Calculated properties

r²SCAN run on Si2N2O (Cmc21), S migration by the interstitial mechanism, path: the lowest for long-range travel along one line, charge -2 (remark: not checked against measurements) finished: barrier height for migration = 0.98 eV, activation volume for migration (positive when the barrier increases with pressure) = 0.6 Å^3, biaxial strain sensitivity of the activation energy for migration, (001) plane, tension positive = -37 meV/%, strain derivative of the migration barrier for uniaxial stress along [100] (tensile strain positive) = -5 meV/%
r²SCAN run on amorphous multicomponent oxide with In, Ga and Zn cations in a mole ratio of 1:1:2, O atom (bonded to 4 Zn; 3.53 Å from the defect) at an O vacancy (charge 0; the missing O was bonded to 1 In, 1 Ga and 2 Zn; nearest metals Zn at 1.8 Å, In at 1.9 Å, Zn at 1.9 Å, Ga at 2.5 Å and Zn at 3.4 Å) (remark: not checked against measurements; a learned potential made the glass; with the core hole its sign may differ) finished: O 1s binding energy shift in the initial-state approximation, relative to the O mean in the pristine film = -0.01 eV, defect-induced initial-state shift in the O 1s binding energy of the same atom = -0.06 eV
r²SCAN run on amorphous multicomponent oxide with In, Ga and Zn cations in a mole ratio of 3:1:1, O atom (neighbours Ga at 1.92 Å (which has 3 O), Zn at 1.96 Å (4 O), In at 2.06 Å (5 O), In at 2.31 Å (5 O); 2.42 Å from the defect) at an O vacancy with one H 2.9 Å away (charge 0; as H on metal; the missing O was bonded to 2 In, 1 Ga and 1 Zn; the metals nearest to the vacant site are Ga at 1.6 Å, In at 2.2 Å, In at 2.3 Å, Zn at 2.4 Å and Ga at 3.2 Å) (remark: a learned potential made the glass; the structure isn't a minimum in HSE06; it may ionize in a larger cell; this form is never the stable one in HSE06) finished: local s spin magnetization inside the PAW sphere = 0.007 electrons, p-orbital spin population in the atom's PAW sphere = 0.068 electrons
DD-PBE0 on HSE06 geometries run on alpha-Al2O3, calcium–zirconium complex (Ca(Al)–Zr(Al)), charge +1, spin 1/2, about C1 symmetry, nucleus: Zr with 6 O at 2.01 to 2.09 Å, part of the defect, 5.37 Å from the atom with the most spin finished: ⁹¹Zr nuclear quadrupole coupling constant (NQCC) = -27.6 MHz, ∫(ρ↑ − ρ↓) dV over the atom's Voronoi cell = 0.000 electrons
HSE06 on r²SCAN geometries run on amorphous In-Zn mixed oxide with a molar In-to-Zn ratio of 1:1, Zn atom (neighbours O at 1.88, 1.90 and 2.03 Å; H at 1.65 Å; nearest metal Zn at 2.90 Å; 1.65 Å from the defect) at an O vacancy holding one H (charge +1; as H on metal; the missing O was bonded to 1 In and 2 Zn; nearest metals Zn at 1.8 Å, In at 2.1 Å, Zn at 2.4 Å, Zn at 3.4 Å and Zn at 3.5 Å) (remark: such values missed their lab check; a learned potential made the glass; the structure isn't a minimum in HSE06) finished: electric quadrupole interaction constant C_Q(⁶⁷Zn) = -21.8 MHz, ηQ = 0.78
ωB97M-V/SMD//B3LYP-D4 run on the aqueous reaction HBr + Se(GeH3)(GeH2OH) → SeH(GeH3) + GeH2Br(OH), undissociated molecules at 1 mol/L in pure water, no explicit solvent (remark: checked against only a few measurements) finished: Gibbs free energy of reaction at 25 °C = -30.9 kJ mol⁻¹, electronic energy change of the reaction = -24.9 kJ mol⁻¹
r²SCAN+rVV10 run on polar orthorhombic (Pca21) Hf0.5Zr0.5O2 with Al on 6.25% of the cation sites and Cl on 3.12% of the anion sites, stress-free, one quasi-random Hf15Zr15Al2O62Cl2 cell, uniform polarization reversal with oxygen crossing the cation planes, through Pbcm finished: V‡ per cation site = 33.09 Å^3, calculated electronic band gap (at the transition state) = 4.33 eV
HSE06 + one-dimensional multiphonon theory run on InP, chromium atom occupying an indium lattice site (Cr(In)), total spin moment of 2 μB in the +1 charge state and 3 μB in the 0 charge state (remark: may be a broken-symmetry spin state; such values missed their lab check badly, and real capture can be far faster) finished: σp (direct multiphonon, 300 K, q = 0) = 2.8e-14 cm², σp (direct multiphonon, 150 K, q = 0) = 4.8e-14 cm², σp (direct multiphonon, 450 K, q = 0) = 1.9e-14 cm², direct multiphonon hole capture coefficient at 300 K for the defect in charge state 0 = 3.9e-07 cm³/s, activation energy of the hole capture cross section near 300 K for charge state 0 = -0.02 eV
PBEsol on rescaled r²SCAN geometries run on W2N (I4_1/amd, No. 141), suspended 0.48 nm diameter [001]-oriented nanowire, 12 atoms per unit cell, composition W8N4 (remark: this method missed its lab check on elements' work functions; counted from a Fermi level inside its gap) finished: workfunction ϕ = 3.80 eV
HSE06 ΔSCF on r²SCAN+rVV10 geometries run on a-Ta2O5 functionalized with OH at 4.7 groups/nm², C atom (in C9H24N3Zr; bonded to 3 H and N; one of 3 alike) of the adsorbed product of the step O-H* + Zr(NEtMe)4 → O-Zr(NEtMe)3* + HNEtMe, adsorbed at an areal density of 0.79/nm² (remark: not checked against measurements; one small patch, and a learned potential made the glass; the surface is metastable, as it has a lower form; the product may have lower forms) finished: C 1s chemical shift relative to C bonded to 3 H and N in gaseous tetrakis(ethylmethylamido)zirconium, averaged over 4 such atoms = -0.56 eV
r²SCAN+rVV10 run on Cl-covered CoSi2(111), Si-Co-Si trilayer terminated (12.8 Cl per nm², starting from the bare surface), removal of one surface atom as CoCl3(g), 1.10 nm² surface cell (remark: not checked against measurements; a rebuilt layer, which a real surface needn't reach; an upper bound) finished: ΔE_rem (minimum over sites found, any ligands supplied by the surface) = 5.18 eV
r²SCAN+rVV10//rev-vdW-DF2 run on SiH2I adsorbed on Si-terminated MnP-type RhSi(011) (axes b < a < c) precovered with 4.4 CH2CHCH2 per nm², surface cell area 1.58 nm² (remark: the same calculation in rev-vdW-DF2 missed its lab check on clean surfaces; the layer rearranges into a higher form than its reference, and a lower one may exist) finished: formation energy w.r.t. SiH4(g) + HI(g) + H2(g) = -1.46 eV, shift in adsorption energy vs. the clean surface (positive if weaker) = 1.02 eV
HSE06//r²SCAN+rVV10 run on 29.8 H/nm² adsorbed on the initially bare 4H-SiC (11-20) surface, removal of one surface atom as SiH3(g), 1.07 nm² surface cell (remark: not checked against measurements; a rebuilt layer, which a real surface needn't reach; an upper bound) finished: ΔE_rem (minimum over sites found, any ligands supplied by the surface) = 3.71 eV
binary-encounter-Bethe (BEB) theory on G0W0 levels//ωB97X-D3(BJ) run on gaseous Sb(NH2)2, name: diamidoantimony (remark: not checked against measurements) finished: total electron-impact ionization cross section Q_ion(50 eV) = 10.6 Å², total electron-impact ionization cross section Q_ion(70 eV) = 10.8 Å², total electron-impact ionization cross section Q_ion(100 eV) = 10.2 Å², total electron-impact ionization cross section Q_ion(200 eV) = 7.85 Å², total electron-impact ionization cross section Q_ion(500 eV) = 4.48 Å², total electron-impact ionization cross section Q_ion(1000 eV) = 2.69 Å²
RPBE//rev-vdW-DF2 run on CH3CH2CH2CH2 adsorbed on the Al/Cu-terminated (101) surface of θ-CuAl2 (remark: the same calculation in rev-vdW-DF2 missed its lab check) finished: reaction energy of formation from gaseous CH4 and gaseous H2 = 3.16 eV
PBE0-D3(BJ)//ωB97X-D3(BJ) run on the gas-phase ion-pair formation e⁻ + Ti(NMe2)2(OH)2 → Ti(NMe2)(OH)2⁻ + NMe2⁺ (rearranged) + e⁻ (remark: not checked against measurements; a ground state's spin is unsure) finished: 0 K thermochemical limit for the reaction = 8.90 eV